Q: What does vdW-DF-C09 give for Hf2NiCu3AlGa [P3m1] (+1.5% biaxial strain in the (0001) plane)?
A: The density of states within about 0.4 eV of the Fermi level is 0.423 states/eV per atom.

Task: estimate the r2SCAN+SOC result for ZrScZn4 [P63mc] (on the lattice of ScAgZn4).
Answer: density of states within about 0.4 eV of the Fermi level 0.865 states/eV per atom

Task: estimate the rev-vdW-DF2 result for Ti5Pb3 [P63/mcm] (on the lattice of Ti5Sn3).
Answer: density of states within about 0.4 eV of the Fermi level 1.031 states/eV per atom

Task: estimate the optB88-vdW result for Ta₂SnSi₃C₆ [P1].
Answer: density of states within about 0.4 eV of the Fermi level 0.272 states/eV per atom

Q: What does BEEF-vdW give for Zr₆B₃N₂ [C2/m] (same cell size and shape as Zr₆C₃N₂)?
A: The density of states within about 0.4 eV of the Fermi level is 0.428 states/eV per atom.

Task: estimate the r²SCAN result for Ti₃Ru₂Cu [I4/mmm] (I4/mmm chemical order, 56% hetero-pairs).
Answer: density of states within about 0.4 eV of the Fermi level 0.656 states/eV per atom and energy relative to the P4/mmm order 13.30 meV/atom

Task: estimate the optPBE-vdW result for Hf₆MnAsP [P6̄] (spins antiparallel between neighbouring (101̄0) planes).
Answer: density of states within about 0.4 eV of the Fermi level 0.811 states/eV per atom

Q: What does PBEsol give for Y₄BSeS₂ [Imma] (Imma chemical order, 62% hetero-pairs)?
A: The density of states within about 0.4 eV of the Fermi level is 0.323 states/eV per atom, the shear modulus (Hill average) is 62.14 GPa, the Young's modulus (Hill average) is 153.9 GPa, the highest zone-centre vibration of the computed cell is 375.0 cm⁻¹, the energy relative to the Cmmm order is 74.47 meV/atom and the Poisson's ratio (Hill average) is 0.238.

Task: estimate the rMS-RPBEl result for Mg₁₂Zn₂In₃Ga [P6̄] (+1% (101̄0) biaxial strain).
Answer: density of states within about 0.4 eV of the Fermi level 0.387 states/eV per atom

Task: estimate the r2SCAN+rVV10 result for TaNbZr2Se6Te2 [P3m1].
Answer: density of states within about 0.4 eV of the Fermi level 0.399 states/eV per atom

Task: estimate the LDA result for Pt₄Ni₃PdAu₄Al₄ [I4mm] (same cell size and shape as Pt₄Ni₃PdAu₄Ga₄).
Answer: density of states within about 0.4 eV of the Fermi level 0.368 states/eV per atom

Q: What does PBEsol give for CePtNi3Pd [Imma] (remark: doubtful: the average over energy may be far from the value at the Fermi level itself, and can even change the other way)?
A: The density of states within about 0.4 eV of the Fermi level is 1.922 states/eV per atom.